Computed values

* α-Al2O3, vacancy on the Al sublattice paired with Si substituting for Al, charge 0, spin 1, about C1 symmetry, nucleus: O with 3 Al at 1.87 to 1.94 Å, with the most spin, mean of 2 alike: HSE06 net p spin on the atom (in its PAW sphere) 0.645 electrons
* (100) silicon with a 2×1 dimer reconstruction and every dimer atom singly Cl-terminated, etch step (*Si)2(*SiCl)SiCl + NH3(g) → (*Si)2(*SiCl)Si(NH2) + HCl(g) (NH3 replacing Cl), 1.18 nm² cell: HSE06-D3(BJ)//r2SCAN+rVV10 (remark: not checked against measurements) adsorption energy before reaction (negative if bound) -0.11 eV, reaction energy (from the separated reactants to the separated products) 0.42 eV, reaction energy (from the separated reactants to the adsorbed products, before desorption) 0.23 eV, desorption energy of the gaseous product 0.19 eV
* gaseous AlMeI2, name: diiodo(methyl)aluminium: binary-encounter-Bethe (BEB) theory on Hartree-Fock orbitals with an ωB97M-V threshold (remark: not checked against measurements) peak total electron-impact ionization cross section 16.1 Å², electron energy at the peak of the ionization cross section 56 eV
* 4H-SiC, Cu substituting for Si, 4H polytype, charge -1, spin 1, on the hexagonal site of Si, about C3v symmetry, nucleus: C with 3 Si at 1.84 to 1.85 Å and 1 Cu at 2.02 Å, 2.02 Å from the atom with the most spin, mean of 3 alike: HSE06 (remark: not fully relaxed) principal ¹³C hyperfine value (smallest in size) 16.5 MHz, principal ¹³C hyperfine value (middle in size) 19.4 MHz, principal ¹³C hyperfine value (largest in size) 61.6 MHz, core-polarization part of the isotropic ¹³C hyperfine coupling -17.7 MHz
* reaction [BF2(OH)2]⁻(aq) ⇌ [BOF2(OH)]²⁻(aq) + H⁺(aq): LC-ωPBE-D3(BJ)/SMD//B3LYP-D4 with no outer waters and a literature proton hydration energy (remark: the same calculation in ωB97M-V/SMD missed its lab check; the method's mean absolute error on like measurements is 4.1 log units) pKa at 25 °C 30.1
* AlH3F adsorbed on Al-terminated Al3Ti(110): rev-vdW-DF2 (remark: some starts fell apart, so it may be short-lived) shortest bond from adsorbate Al to surface Al 2.61 Å, shortest bond from adsorbate Al to surface Ti 2.81 Å, shortest bond from adsorbate F to surface Al 1.88 Å, shortest bond from adsorbate H to surface Al 1.74 Å, shortest bond from adsorbate H to surface Ti 1.85 Å, Al-F bond length within the adsorbate 1.86 Å
* gas-phase dissociation GeMe3(NH2) → GeMe2(NH2) + CH3: CCSD(T)//ωB97X-D3(BJ) (remark: not checked against measurements) bond dissociation energy at 0 K 3.38 eV
* a-InGaZnO4 model prepared by cooling at 270 K/ps, O atom (bonded to 1 In, 1 Ga and 2 Zn; to 1 In, 1 Ga and 1 Zn without the defect; 3.99 Å from the defect) at interstitial H (charge +1; as a hydroxyl; nearest metals Zn at 2.3 Å, Zn at 2.4 Å, Ga at 2.5 Å, Ga at 2.8 Å and In at 3.2 Å): LAK on r2SCAN geometries (remark: such values missed their lab check; a learned potential made the glass) quadrupole coupling C_Q of ¹⁷O 3.58 MHz
* antipolar orthorhombic (Pbca) HfO2 with Sc on 12.5% of the cation sites and F on 6.25% of the anion sites, stress-free, one quasi-random Hf28Sc4O60F4 cell: r2SCAN+rVV10 mean Bader charge of Sc 2.14 e, mean Bader charge of Hf 2.73 e, mean Bader charge of O -1.36 e, mean Bader charge of F -0.82 e
* gas-phase reaction BiMe2(hmds) → BiMe2 + hmds, hmds: bis(trimethylsilyl)amido: ωB97M(2)//PBE0-D3(BJ) (remark: not checked against measurements) bond dissociation enthalpy at 298 K 262.3 kJ/mol
* fragmentation [ZnF]⁺ → [Zn]⁺ + F (gas phase): ωB97M-V//ωB97X-D3(BJ) (remark: not checked against measurements) dissociation energy at 0 K 2.93 eV
* amorphous oxide of Ga and Zn in the atomic ratio 5:1, Ga atom (bonded to 4 O; 3.23 Å from the defect) at an O vacancy (charge 0; the missing O was bonded to 2 Ga and 2 Zn; nearest metals Zn at 1.6 Å, Ga at 1.6 Å, Zn at 2.2 Å, Ga at 2.3 Å and Ga at 3.2 Å): HSE06 on r2SCAN geometries (remark: such values missed their lab check; a learned potential made the glass) quadrupole coupling C_Q of ⁷¹Ga 11.5 MHz
* alpha-AuSe (C2/m), r2SCAN structure, axes b < c < a: r2SCAN + SOC + Boltzmann transport with a constant mean free path (remark: not checked against measurements; without dispersion, so weakly bound layers or chains may lie too far apart) transverse orbital magnetoresistance Δρ/ρ (averaged over three axes, with field times mean free path at 100 T nm) 1.2 %, transverse orbital magnetoresistance Δρ/ρ (averaged over three axes, with field times mean free path at 1000 T nm) 93 %, longitudinal orbital magnetoresistance Δρ/ρ (averaged over three axes, with field times mean free path at 100 T nm) 0.38 %, longitudinal orbital magnetoresistance Δρ/ρ (averaged over three axes, with field times mean free path at 1000 T nm) 8.0 %
* gaseous InMe(NEt2), name: (diethylamido)(methyl)indium: ωB97M-V without VV10//ωB97X-D3(BJ) (remark: not checked against measurements) mean static electronic polarizability 18.0 Å³
* Ir(465) slab (Fm-3m), unreconstructed, vicinal to (111): PBEsol (remark: not checked against measurements) work function 5.42 eV; vs lab value: Ir (fcc, Fm-3m): work function = 5.3 eV (polycrystal)
* single gas-phase pair of neutral Cu and Ba atoms, lowest electronic state found, positive if the Ba end is positive: scalar-relativistic r2SCAN dipole moment (1.3 Å apart) 6.26 D, dipole moment (1.4 Å apart) 6.49 D, dipole moment (1.5 Å apart) 6.62 D, dipole moment (1.6 Å apart) 6.68 D, dipole moment (1.8 Å apart) 6.78 D, dipole moment (2 Å apart) 6.90 D
* AlMe3 adsorbed on amorphous Si3N4 with 4.3 NH2 and 4.3 NH per nm², coverage 0.86 per nm², intact: RPA@PBEsol//r2SCAN+rVV10 (remark: not checked against measurements; one small patch, and a learned potential made the glass; counts from the monomer, though the vapour can be largely dimers; the surface is metastable, as it has a lower form) adsorption energy (negative if bound) -1.40 eV
* W(110) + 0.9 Br nm⁻² (terrace), etch step *WBr2 + *Br → WBr3(g) (the W is an adatom, and takes Br from the terrace), 1.13 nm² cell: RPBE//r2SCAN+rVV10 (remark: not checked against measurements; the open-shell product is less sure) reaction energy (to the separated products) 5.15 eV, desorption energy of the gaseous product 4.29 eV
* alpha-quartz SiO2, vacancy on the O sublattice paired with Mg substituting for Si, in its lowest form at each charge: HSE06 (remark: not checked against measurements) relaxation volume (charge -1, Fermi level at the valence band top) 19.1 Å³, relaxation volume (charge -1, Fermi level at the conduction band bottom) 2.3 Å³
* Nb-doped 2H-WSe2 (P63/mmc) with 4.17% of W sites substituted (6.7×10²⁰ cm⁻³), bulk layered crystal, periodic array of neutral dopants, at the undoped r2SCAN+rVV10 lattice, no spin-orbit coupling: r2SCAN on r2SCAN+rVV10 geometries (remark: not checked against measurements) Fermi level below the valence band edge (undoped host with as many holes in rigid bands) 0.294 eV, density of states at the Fermi level (undoped host with as many holes in rigid bands) 5.3e+21 per eV per cm³
* monoclinic (P21/c) Hf0.5Zr0.5O2 with Mg on 3.12% of the cation sites and compensating vacancies on 1.56% of the O sites, clamped to the polar phase's (111) plane at +2% biaxial strain, in its own lowest orientation, one quasi-random Zr16Hf15MgO63 cell: r2SCAN (remark: not checked against measurements) mean static permittivity (at fixed strain) 19.8, static permittivity normal to the film (at fixed strain, with its long axis at about 55° to the film's normal, its twofold axis at about 55° to the film's normal and the normal within its obtuse angle) 20.9, mean optical permittivity 4.78, lowest principal static permittivity (at fixed strain) 16.6, middle principal static permittivity (at fixed strain) 21.1, highest principal static permittivity (at fixed strain) 21.8
* TiO2 in the anatase structure with Ti-site substitution of 1 Hf per 8 f.u., (001) film at +2% biaxial strain, space group P2, the ideal anatase cell's axes a ≤ b: PBEsol (remark: not checked against measurements) lattice constant a 3.871 Å, lattice constant b 3.871 Å, lattice constant c 9.441 Å, volume per formula unit 35.36 Å³, largest deviation of a cell angle from 90° 0.2 degrees
* Al/Sc-terminated Al3Sc(111) with adsorbed CH2C: rev-vdW-DF2 (remark: this method missed its lab check) formation energy (against CH4(g) and H2(g)) 2.33 eV
* gas-phase reaction TaBr5 → TaBr4 + Br: ωB97M-V//PBE0-D3(BJ) (remark: not checked against measurements) reaction enthalpy at 298 K 248.7 kJ/mol
* BN (F-43m), H substituting for N, charge -2, H relaxed off the site, like an interstitial beside a vacancy: r2SCAN on-site force constant of H (softest direction) 3.7 eV/Å², on-site force constant of H (intermediate direction) 6.7 eV/Å², on-site force constant of H (stiffest direction) 31.3 eV/Å²
* GaAs (F-43m), Te_As at the As core of the 30° Shockley partial dislocation, Burgers vector 1/6⟨112⟩, line along ⟨110⟩, glide plane (111), core structure: glide set, with its core atoms paired along the line, one defect per 16.0 Å of line: HSE06 on r2SCAN geometries (remark: the same calculation in r2SCAN missed its lab check in Si; the core shifts or is rebuilt, so it depends on the defects' spacing; includes the potential of a charged line, which depends on the cell) binding energy to the dislocation (positive if they attract, Fermi level at mid-gap, charge -1 at the core and +1 in the bulk) 0.39 eV, binding energy to the dislocation (positive if they attract, charge +1) 0.03 eV
* gas-phase ion-pair formation e⁻ + Hf(NMe2)(OH) → Hf(NMe2)⁺ + OH⁻ + e⁻: B2GP-PLYP-D3(BJ)//ωB97X-D3(BJ) (remark: not checked against measurements) thermochemical threshold energy at 0 K 9.75 eV
* c-In2O3, F at an interstitial site, charge -1, no free-carrier scattering: PBEsol (partly with r2SCAN force constants) + T-matrix and Boltzmann transport (remark: the same calculation in r2SCAN missed its lab check on dopants that give free carriers; the defect's scattering is probably a little low) threshold defect concentration (lowering the lattice thermal conductivity at 300 K by 10%) 1.8e+20 cm⁻³
* bare NiAl(110), O atom (bonded to C; one of 4 alike) of intact adsorbed W(CO)6, coverage 1.08 per nm²: r2SCAN ΔSCF on r2SCAN+rVV10 geometries (remark: its lab check passed, but had no case like this; at best metastable, as a reacted form is lower) core-level O 1s binding energy (from the Fermi level, calibrated to one measured line) 532.66 eV
* tetragonal (P42/nmc) Hf0.5Zr0.5O2, clamped to the polar phase's (001) plane at +1% biaxial strain, in its own lowest orientation, one quasi-random Hf16Zr16O64 cell: LDA (remark: the same calculation in r2SCAN+rVV10 missed its lab check; functionals disagree widely) mean static permittivity (at fixed strain) 70.0, static permittivity normal to the film (at fixed strain, with its fourfold axis in the film's plane) 90.4, lowest principal static permittivity (at fixed strain) 18.4, middle principal static permittivity (at fixed strain) 90.2, highest principal static permittivity (at fixed strain) 101.3
* Ni2Si (Pnma), unsupported nanowire of diameter 0.64 nm with its axis along [001], made, 21 atoms per repeat, as Ni14Si7, 300 K, current along the wire: RPBE on rescaled r2SCAN geometries (remark: not checked against measurements; very sensitive to the Fermi level) ballistic conductance (Fermi level shifted by -0.2 eV) 3.62 G₀, ballistic conductance (Fermi level shifted by -0.1 eV) 3.16 G₀, ballistic conductance (Fermi level shifted by +0.1 eV) 3.44 G₀, ballistic conductance (Fermi level shifted by +0.2 eV) 2.74 G₀
* elementary step CH3Cl* + * → CH3* + Cl* on θ-CuAl2(001) with Al termination: harmonic transition-state theory on r2SCAN+rVV10//rev-vdW-DF2 (remark: the same calculation in rev-vdW-DF2 missed its lab check on barriers) log10 of the forward rate constant in s⁻¹ (200 °C) 9.6, log10 of the forward rate constant in s⁻¹ (300 °C) 10.2, log10 of the forward rate constant in s⁻¹ (400 °C) 10.7, log10 of the backward rate constant in s⁻¹ (300 °C, per site at unit coverages) -7.6, log10 of the reaction probability per collision from the gas (300 °C) -1.5